When ordered In₀.₅Al₀.₅P₀.₅As₀.₅ [P3m1] (-0.5% (0001) biaxial strain) is calculated with GW (G0W0 from PBE), the calculated VBM–CBM gap is 2.0 eV.

When body-centered cubic Sr is calculated with WC, the mean density of states in a window of roughly ±0.2 eV centred on EF is 0.860 states/eV per atom, the average Fermi velocity is 3.276 10⁵ m/s, the Voigt–Reuss–Hill shear modulus is 8.95 GPa, the E_VRH is 22.41 GPa, the stiffness matrix element C11 is 19.52 GPa and the stiffness matrix element C12 is 12.89 GPa. In the lab, Sr (fcc, Fm-3m) shows a Young's modulus of 15.7 GPa (300 K, annealed). In the lab, Sr (α (A1), Fm-3m) shows a shear modulus of 6.03 GPa (298 K).

When Ba2SnPbO6 [P4/mmm] is calculated with MACE-MPA-0 (machine-learned potential), the wavenumber of the lowest-lying optical phonon at the Brillouin zone centre (negative if imaginary) is 69.22 cm-1.

We ran PBE on ordered Ga₀.₅Sc₀.₅N [Pmc2₁] (fixed GaAlN₂ cell) and found that its calculated VBM–CBM gap is 3.2 eV.